| Crystal | Case | Theory | Remark | Result |
|---|---|---|---|---|
| interstitial hydrogen in amorphous SnO₂ | 156-atom sample no. 5, Fermi level at the conduction band minimum, against ½H2 | r2SCAN meta-GGA | a learned potential made the glass; not checked against measurements; the trap may ionise in a larger cell | energy of formation at the most favourable site as a hydroxyl group with two neighbouring trapped electrons (charge -1) -0.23 eV |
| interstitial H in amorphous In-Sn oxide (In:Sn = 9:1) | 153-atom sample no. 2, Fermi level at the conduction band minimum, against ½H2 | r2SCAN meta-GGA | a learned potential made the glass; not checked against measurements | formation energy of the energetically most favourable site, charge +1 -1.72 eV; formation energy of the charge -1 defect at its most stable site, with only hydrides counted in the -1 state 1.30 eV |
| H interstitial in amorphous In-Ti-O (In:Ti = 5:1) | 155-atom sample no. 2, Fermi level at the conduction band minimum, against ½H2 | HISS | a learned potential made the glass; not checked against measurements | formation energy of the energetically most favourable site, charge +1 -1.10 eV; formation energy of the charge -1 defect at its most stable site, with only hydrides counted in the -1 state 0.25 eV; energy of formation at the most favourable site as a hydroxyl group with two neighbouring trapped electrons (charge -1) -0.80 eV |
| interstitial H in amorphous In-Hf-Zn oxide (In:Hf:Zn = 3:1:2) | mean over samples, Fermi level at the conduction band minimum, against ½H2 | DD-PBE0 | a learned potential made the glass; not checked against measurements | formation energy of the energetically most favourable site, charge +1 -0.56 eV; formation energy of the charge -1 defect at its most stable site, with only hydrides counted in the -1 state 0.06 eV |